Calculated properties

Ti3Co5Al2 (P4/mmm), +2.4% equibiaxial strain in (001), other strain components zero by PBEsol+DMFT → largest lasting moment of a d shell in the paramagnet 0.560 μB, largest instantaneous moment of a d shell 1.605 μB, mass enhancement of the quasiparticles 1.622
Cs2InCrBr6 (Fm-3m) by r2SCAN+SOC (remark: not the ground state) → net moment 0.30 μB per atom
Zr2Ti2C3 (C2/m) by PET-OMat-S (machine-learned potential) → volume 13.4 Å³ per atom
RaMn2Bi2 (I4/mmm) by DFT-PBEsol (remark: not the ground state) → volume 28.5 Å³ per atom
Co2Pt7 (P-31m) by LDA (VWN) → net moment 0.65 μB per atom
CdAlNO (Pmc21) by MACE-MPA-0 (machine-learned potential) → lowest optical phonon at the zone centre (negative if imaginary) 59.94 cm⁻¹
Ga4AlBN6 (P3m1) by MGGAC → hole mass (harmonic mean over directions) 0.623 m_e
Zr4HfC4 (I4/m) by r2SCAN+SOC (remark: doubtful: it includes the strain energy of another functional's geometry) → energy of formation -0.99 eV per atom